Computed values

Crystal  Space group  Case  Theory  Remark  Result
Pd7SnP2Te2  I4/mmm  Sb substituting for Te, 1 in 4  DFT-LDA  doubtful: the average over energy may be far from the value at the Fermi level itself, and can even change the other way  density of states within about 0.4 eV of the Fermi level 0.395 states/eV per atom
L12 TiRh3  -  point defect Cu_Rh, 4.17% Cu doping  SG4  -  density of states within about 0.4 eV of the Fermi level 0.867 states/eV per atom
(0001) Hf6In2N surface  No. 164  20.4 Å thick  r2SCAN+SOC  -  work function 4.29 eV
phosphorus (P)  No. 164  sheet, 1-layer-thick film  DFT-LDA  -  cleavage energy 0.26 J/m2
Ba4Mg5Y  P4/mmm  (110) surface, 11.6 Å film  optPBE-vdW  -  theoretical band gap 0.00 eV
La2CoGe2  No. 12  point defect Y_La (11-fold site), 1 of 12 replaced  optPBE-vdW  -  density of states within about 0.4 eV of the Fermi level 0.825 states/eV per atom
MgO8Cl2  P21/c  S substituting for Cl, 1 in 8  HSEsol  -  theoretical widest gap near the Fermi level 5.717 eV; theoretical gap between filled and empty levels 2.446 eV; net spin moment of the cell 1 μB; largest spin moment on one atom 0.537 μB
MgIrP  Pnma  neutral H interstitial, 24-atom cell, from the pure elements  r2SCAN+SOC  doubtful: it includes the strain energy of another functional's geometry  formation energy 0.81 eV
Mg4Pt2AgPd5  No. 12  -  HSE06 hybrid DFT  doubtful: it includes the strain energy of another functional's geometry  formation energy -0.67 eV/atom
Rb2CdF2Cl2  No. 139  -  PET-MAD-S 1.6 (machine-learned potential)  without LO-TO splitting  highest zone-center phonon frequency 324 cm-1
LuScO2  No. 166  -  LC-ωPBE+SOC  doubtful  theoretical widest gap near the Fermi level 3.724 eV; theoretical gap between filled and empty levels 3.724 eV
Nb4InB2P  No. 187  -  SG4  doubtful: it includes the strain energy of another functional's geometry  formation energy -0.70 eV/atom
(10-10) Mg6MnGa2 surface  No. 189  20.8 Å thick  vdW-DF-cx  not the ground state  work function 3.88 eV
Hf4AuC2P  No. 187  -  PET-OMAD-S (machine-learned potential)  -  formation energy -0.99 eV/atom
(11-20) LiCrSe2 surface  No. 166  14.6 Å thick  HISS  -  largest spin moment on one atom 3.246 μB
Ba4CuAu2  No. 12  -  GGA-PBEsol  -  formation energy -0.36 eV/atom
Pd3Ni3Ge2Si  P31m  neutral Ge-on-Ni antisite, 27-atom cell, from the pure elements  r2SCAN meta-GGA  -  formation energy 2.69 eV
Pt5PbSi  No. 123  point defect Bi_Si, 1 of 4 replaced  HSE06 hybrid DFT  -  density of states within about 0.4 eV of the Fermi level 0.170 states/eV per atom
(11-20) RbZnP surface  No. 194  10.1 Å thick  PBEsol+U  doubtful: it includes the strain energy of another functional's geometry  surface energy 0.48 J/m2
Pd14InSb  No. 123  point defect v_Pd^{0} (site 4 of 5), 32 atoms per supercell  r2SCAN meta-GGA  -  density of states within about 0.4 eV of the Fermi level 1.067 states/eV per atom
Ga2BN3  No. 44  point defect Ga_B^{0}, 30 atoms per supercell, pure elements as reference  GGA-PBEsol  -  formation energy 1.08 eV
(10-10) Ni5Al surface  No. 189  14.9 Å thick  r2SCAN meta-GGA  -  density of states within about 0.2 eV of the Fermi level 1.032 states/eV per atom; spin polarisation near the Fermi level -54.45 %; largest spin moment on one atom 0.694 μB
Hf4ZrS8Te2  No. 12  sheet, 1-layer-thick film  rVV10  -  formation energy -1.41 eV/atom
Ag2TeS3  Cc  (010) surface, 5.7 Å film  SevenNet-0 (machine-learned potential)  -  surface energy 0.11 J/m2